diamond cubic silicon (Fd-3m, #227), gold on a lattice site paired with boron on a lattice site, total spin moment of 1 μB in the +1 charge state and 2 μB in the 0 charge state / DD-r2SCAN (remark: the spin is unsure; such values missed their lab check) / FWHM at 0 K of the luminescence from electron capture by a centre of charge +1 0.09 eV / luminescence band width at 0 K for capture of a hole by the defect with charge 0 0.09 eV
COOH on Ru(0001) + 3.1 Me-amd/nm² precoverage, 1.59 nm² cell, Me-amd: N,N'-dimethylacetamidinate / optB88-vdW//rev-vdW-DF2 (remark: the same calculation in rev-vdW-DF2 missed its lab check on clean surfaces) / ΔEf (vs. H2O(g), CH4(g), H2(g)) 1.12 eV
shorted metal-ferroelectric-metal structure of Pca2_1 Hf0.5Zr0.5O2(001) with O-terminated RuO2(100) as top and bottom electrodes, 10 cation planes thick, ordered alloy, rutile RuO2 strained to fit the film, abrupt single-domain model, polarization counted from cubic fluorite / TASK on r2SCAN+rVV10 geometries (remark: not checked against measurements; sensitive to spin) / electric field in the film perpendicular to the interfaces (positive in the polarisation direction) -7.8 MV/cm
polar Pca2₁ phase of HfO2 with 6.25 cat.% Al and 6.25 cat.% Ta, (001) thin film, in-plane biaxial strain 0%, one Hf28Al2Ta2O64 quasirandom supercell, homogeneous ferroelectric switching along the polar/spacer layer-exchange path / r2SCAN (remark: the same calculation in r2SCAN+rVV10 missed its lab check; real films switch at far lower fields) / theoretical intrinsic coercivity from the steepest slope of the polarization-reversal path, forward 21.8 MV/cm / intrinsic Ec from the steepest slope of the path (backward) 19.4 MV/cm
non-crystalline In-Ga oxide of metal composition In:Ga = 1:5, Ga atom (neighbours O at 1.82, 1.86, 1.87 and 1.93 Å; nearest metal Ga at 2.88 Å; 2.46 Å from the defect) at interstitial H (charge +1; as a hydroxyl; nearest metals Ga at 2.5 Å, In at 2.6 Å, Ga at 2.6 Å, Ga at 2.7 Å and In at 2.8 Å) / LAK ΔSCF on r2SCAN geometries (remark: not checked against measurements; a learned potential made the glass; without the cell's charged background, about 0.2 eV higher per unit of positive charge) / Ga 2p core-level binding energy shift relative to the Ga average in the defect-free film 0.92 eV
2-atom Zn cluster on the bare GaN(10-10) surface, most stable horizontal arrangement / r2SCAN+rVV10 / closest Zn···Zn contact within the cluster 2.85 angstrom / minimum distance to surface N atoms 2.06 angstrom / cluster net charge from Bader analysis 0.55 e / net spin magnetisation of the cluster by Hirshfeld partitioning 0.0 μ_B / cluster–support adhesion energy, E_adh (gas-phase cluster fixed in the adsorbed geometry as reference, positive for binding) 2.28 eV
tungsten (Im-3m, #229), gold-vacancy complex, minimum-energy geometry along the jump path / RPBE (remark: the same calculation in PBEsol missed its lab check) / relaxation volume -4.6 Å³
wurtzite-type Al0.67Sc0.33N(0001) capacitor with Ti-terminated TiN(111) electrodes at zero bias, film 8 cation planes thick, ordered alloy, zigzag chains of the rarer cation, NaCl-structure TiN coherently strained to the film, abrupt single-domain model, Mo-substituted first metal plane of the top electrode, P away from the top interface / PBEsol on r2SCAN+rVV10 geometries (remark: not checked against measurements; the electrode is strained by up to 5.6%; an electrode reconstructed) / electric field in the film perpendicular to the interfaces (positive in the polarisation direction) 4.3 MV/cm